First-principles data

| Compound | Symmetry | System | Method | Remark | Result |
|---|---|---|---|---|---|
| reaction NH2F(g) → NHF(g) + H(g) | - | - | B2GP-PLYP-D3(BJ)//ωB97X-D3(BJ) | not checked against measurements | bond dissociation energy at 0 K 3.73 eV |
| monoclinic (P21/c) Hf0.5Zr0.5O2 with La on 12.5% of the cation sites, Ti on 6.25% of the cation sites and compensating vacancies on 3.12% of the O sites | - | stress-free, one quasi-random Hf13Zr13La4Ti2O62 cell | HSE06 on r²SCAN+rVV10 geometries | not checked against measurements | energy relative to the polar Pca21 phase -20.3 meV per formula unit |
| gas-phase dissociation Zn(allyl)Cl → Zn(allyl) + Cl | - | - | B2GP-PLYP-D3(BJ)//ωB97X-D3(BJ) | not checked against measurements | bond dissociation energy at 0 K 4.49 eV |
| CH3CH2OH(ads) on Mo(110) | - | - | rev-vdW-DF2 | this method missed its lab check on binding energies | harmonic free energy of adsorption at 10 Pa (200 °C) 0.32 eV; harmonic free energy of adsorption at 10 Pa (300 °C) 0.57 eV; harmonic free energy of adsorption at 10 Pa (400 °C) 0.81 eV |
| Co | P63/mmc | free-standing 0.98 nm diameter [2-1-10] nanowire, 18 atoms per repeat | GGA-PBEsol | not checked against measurements | excess energy over the bulk crystal (0 K) 0.775 eV/atom; excess energy per nominal surface area (0 K) 2.95 J/m² |
| ordered Hf0.5Zr0.5O2 | Pc, no. 7 | sulfur-for-oxygen substitution (SO), ferroelectric orthorhombic phase with alternating (001) planes of Hf and Zr, q = +2, at the O site neighboring 2 Hf at 2.04–2.13 Å and 1 Zr at 2.17 Å | r²SCAN | such values missed their lab check, which had only other elements; the frozen core may make Hf's shifts 10 to 20% too large | initial-state Hf 4f binding-energy shift from the perfect crystal (one atom 2.4 Å from the defect's centre, the lower in value of 2 sorts there) 0.01 eV; initial-state Hf 4f binding-energy shift from the perfect crystal (one atom 2.4 Å from the defect's centre, the higher in value of 2 sorts there) 0.19 eV |
| wurtzite AlN(0001) thin-film capacitor with its top and bottom W(110) electrodes shorted together | - | 10 cation planes thick, bcc W strained to fit the film, abrupt single-domain model, planes counted from the interface that the polarization points away from | r²SCAN+rVV10 | not checked against measurements | out-of-plane polar cation-anion offset in cation plane 1 0.60 Å; out-of-plane polar cation-anion offset in cation plane 2 0.59 Å; out-of-plane polar cation-anion offset in cation plane 3 0.60 Å; out-of-plane polar cation-anion offset in cation plane 4 0.60 Å; out-of-plane polar cation-anion offset in cation plane 5 0.60 Å; out-of-plane polar cation-anion offset in cation plane 6 0.60 Å |
| In-Zn-O in the amorphous phase (In:Zn at. ratio 1:5) | - | Zn atom (neighbours O at 1.98, 2.01 and 2.02 Å; H at 1.69 Å; nearest metal Zn at 2.79 Å; 1.68 Å from the defect) at an O vacancy holding one H (charge -1; as H on metal; the missing O was bonded to 4 Zn; nearest metals Zn at 1.8 Å, Zn at 1.9 Å, Zn at 2.1 Å, Zn at 2.7 Å and Zn at 3.1 Å) | HSE06 on r²SCAN geometries | such values missed their lab check; a learned potential made the glass; it may ionize in a larger cell; metals trap two of the electrons, and in HSE06 such forms are almost never as stable as charge +1 | quadrupole coupling C_Q of ⁶⁷Zn 14.1 MHz; field-gradient asymmetry η 0.41 |
| amorphous Al2O3 with a surface OH density of 7.2 nm⁻² | - | surface O atom (bonded to H and Al, and to Al of the adsorbate; 0.2 Å below the adsorbate-free surface's top heavy atom) beside intact adsorbed AlHMe2, surface coverage 0.90 nm⁻² | PBEsol ΔSCF on r²SCAN+rVV10 geometries | its lab check passed, but had no case like this; one small patch, and a learned potential made the glass; the surface is metastable, as it has a lower form; a bond of the surface opens | core-level O 1s binding energy (from the vacuum level of the adsorbate-free surface, calibrated to one measured line) 537.98 eV; core-level O 1s binding-energy shift (relative to the substrate's own line) 1.94 eV |
| InGaZnO4 | P2/m | Sn on In's site next to a vacancy of Ga, Ga and Zn ordered in rows, charge -1, spin 1/2, on the In site with 6 O at a mean 2.19 Å, about C1 symmetry, nucleus: Zn with 4 O at 1.95 to 2.01 Å, 1.98 Å from the atom with the most spin | DD-PBE0 on HSE06 geometries | the isotropic part lacks core polarization | isotropic ⁶⁷Zn hyperfine coupling a -17.4 MHz; axial ⁶⁷Zn hyperfine coupling b (A∥ = a + 2b) -1.82 MHz |
| bare W(110) | - | reaction HfCp(OMe)3 → Hf(C5H5)(OMe)2* + OMe* (HfCp(OMe)3 = (cyclopentadienyl)trimethoxohafnium) at a full inhibitor layer of acetylacetone (enol) (bound by Hacac → C5H7O2* + ½ H2; 2.7 per nm²), 1.48 nm² cell | r²SCAN+rVV10 | - | reacting Hf-O distance at the transition state 2.68 Å; reacting Hf-W distance at the transition state 4.30 Å; reacting O-W distance at the transition state 2.12 Å |
| gas-phase ion-pair formation e⁻ + α-terpinene → C9H13⁺ (SMILES C[CH]C1=CC=C(C)CC1) + CH3⁻ + e⁻ | - | parent molecule: 1-isopropyl-4-methyl-1,3-cyclohexadiene | B2GP-PLYP-D3(BJ)//ωB97X-D3(BJ) | not checked against measurements | thermochemical threshold energy at 0 K 8.98 eV |
| polar orthorhombic (Pca2_1) HfO2, Al on 6.25% of cation sites, Si on 3.12% of cation sites, compensating O vacancies on 1.56% of O sites | - | zero stress, single Hf29Al2SiO63 SQS, homogeneous polarization switching via Pbcm, O ions crossing the cation planes | HSE06 on r²SCAN+rVV10 geometries | not checked against measurements | switching barrier 216.9 meV per formula unit |
| decomposition of surface-bound RhO(CH2CHCH2) to surface-bound Rh(CH2CHCH2) and oxygen adatom on Rh(111) | - | - | r²SCAN+rVV10//rev-vdW-DF2 | the same calculation in rev-vdW-DF2 missed its lab check; the slab's lower magnetic state isn't used | activation barrier from the adsorbed reactant 0.15 eV |
| H-adatom–Mo-vacancy complex in a free-standing 2H-MoTe2 monolayer | - | - | r²SCAN+rVV10 | the same atoms are lower as another defect; a lower bound, as the guest's own compounds aren't counted; not checked against measurements | formation energy when neutral (Mo-rich, with H from H2 gas) 3.93 eV; formation energy when neutral (Te-rich, with H from H2 gas) 3.27 eV |
| surface reaction CNH2(ads) → NH2(ads) + C(ads) on aluminum-terminated γ-TiAl(110) | - | - | harmonic transition-state theory on optB88-vdW//rev-vdW-DF2 | the same calculation in rev-vdW-DF2 missed its lab check on barriers | log10 of the forward rate constant in s⁻¹ (200 °C) 7.4; log10 of the forward rate constant in s⁻¹ (300 °C) 8.5; log10 of the forward rate constant in s⁻¹ (400 °C) 9.2; log10 of the backward rate constant in s⁻¹ (300 °C, per site at unit coverages) 1.0 |
| Mo/Re/Mo structure with (110)-oriented bcc Mo on both sides of 4 monolayers of (0001)-oriented hcp Re | - | lowest layer named first, shared in-plane supercell holding 14:15:14 surface cells, peak strain 0.9%, angle between close-packed rows across the lower interface 11°, across the upper 11° | r²SCAN | an idealized interface | interlayer spacing (between the Re and the upper Mo) 2.33 Å; shortest Re-Mo distance (between the Re and the upper Mo) 2.54 Å |
| OH-terminated amorphous SiO2 (4.1 OH nm⁻²) | - | reaction Ru(acac)2(CO)2 → Ru(acac)2(CO)* + CO (Ru(acac)2(CO)2 = bis(acetylacetonato)dicarbonylruthenium), surface cell area 1.45 nm² | HSE06-D3(BJ)//r²SCAN+rVV10 | not checked against measurements; one patch of a glass that a learned potential made; the slab has a lower form | reaction energy (from the separated reactants to the adsorbed products) -0.06 eV; reaction energy (from the separated reactants to the separated products) 0.21 eV; desorption energy of the gaseous product 0.27 eV |
| gas-phase dissociative electron attachment e⁻ + iPr-fmd → (CH3)2CHNCHN + iPr⁻ | - | parent molecule: the neutral radical of the N,N'-diisopropylformamidinato ligand | CCSD(T)//ωB97X-D3(BJ) | not checked against measurements | thermochemical threshold energy at 0 K 3.53 eV |
| Al5Mo | R-3c, no. 167 | aluminum atoms randomly occupying molybdenum lattice sites, 38% of Mo sites, equivalent to 6.2 per 100 total lattice sites | LDA on PBEsol geometries | - | density of states at the Fermi level 0.39 states/(eV atom) |
| amorphous In-Ga-Zn oxide (In:Ga:Zn = 1:2:1) | - | Zn atom (bonded to 4 O; 3.99 Å from the defect) at an O vacancy holding one H (charge +1; as H on metal; the missing O was bonded to 3 Ga; nearest metals Ga at 1.7 Å, Ga at 2.7 Å, Zn at 3.2 Å, Ga at 3.3 Å and Zn at 3.5 Å) | LAK on r²SCAN geometries | such values missed their lab check; a learned potential made the glass | quadrupole coupling C_Q of ⁶⁷Zn 38.6 MHz |
| bare Cu(111) | - | band of the skeletal bend at NH bonded to C and two Cu (mixed with the bend of NH bonded to C and two Cu; one mode per cell) at the reacting site after the step aniline → NHPh* + H* (aniline dissociates at a bond to H), 0.9 nm² cell | r²SCAN+rVV10 | the product may have lower forms | share of the named motion in the band 32 % |
| heavily doped GaAs (F-43m) with 3.7% substitution of Ga by Si ([Si] = 8.1×10²⁰ cm⁻³) | - | non-SOC calculation, ordered array of neutral impurities, host at its undoped r2SCAN lattice constants | r²SCAN | not checked against measurements | shift on doping of the lowest level into which the conduction band edge splits -0.145 eV; spectral weight of the lowest level into which the conduction band edge splits 85 %; shift on doping of the second-lowest level into which the conduction band edge splits 0.330 eV; spectral weight of the second-lowest level into which the conduction band edge splits 14 % |
| Ga-Zn-O in the amorphous phase (Ga:Zn at. ratio 2:1) | - | O atom (neighbours Ga at 1.84 Å (which has 4 O), Ga at 1.86 Å (3 O), Zn at 1.95 Å (4 O); 3.28 Å from the defect) at an O vacancy (charge +1; the missing O was bonded to 2 Ga and 1 Zn; nearest metals Ga at 1.9 Å, Zn at 2.0 Å, Ga at 2.2 Å, Ga at 3.2 Å and Ga at 3.5 Å) | LAK on r²SCAN geometries | a learned potential made the glass; this form is never the stable one in HSE06 | net s spin on the atom (in its PAW sphere) 0.005 electrons; net p spin on the atom (in its PAW sphere) 0.046 electrons |